First-principles data

Q: What does PBEsol give for Al4 Ni7 Sn1 (space group P-3m1)?
A: The volume is 12.2 Å³ per atom.

Task: estimate the optPBE-vdW result for Au3 Co1 In3 Sn1 (space group Pmm2) (NSP calculation).
Answer: computed band gap 0.00 eV